- PuIn4 [Imma, orthorhombic]: r²SCAN largest atomic moment 5.34 μB, magnetisation 0.00 T, size of the spin polarisation at Fermi level 0.00 %, lead of parallel spins over the best other order -51 meV per magnetic atom